{"formula": "LaAg2Sn", "sg": "P63/mmc, no. 194", "xc": "r²SCAN", "mean Bader charge (La) [e]": 1.55, "mean Bader charge (Ag) [e]": -0.59, "mean Bader charge (Sn) [e]": -0.37}
{"formula": "CuVS2", "sg": "P63/mmc, no. 194", "xc": "r²SCAN", "mean Bader charge (Cu) [e]": 0.40, "mean Bader charge (V) [e]": 1.43, "mean Bader charge (S) [e]": -0.91}
{"formula": "C32H30CoN2O10", "sg": "P-1, no. 2", "xc": "r²SCAN+rVV10", "mean Bader charge (N) [e]": -1.33, "mean Bader charge (H) [e]": 0.15, "mean Bader charge (Co) [e]": 1.42, "mean Bader charge (C) [e]": 0.28, "mean Bader charge (O) [e]": -1.23}
{"formula": "Li2CeCl6", "sg": "P-31c, no. 163", "xc": "r²SCAN+rVV10", "mean Bader charge (Li) [e]": 0.91, "mean Bader charge (Ce) [e]": 2.21, "mean Bader charge (Cl) [e]": -0.67}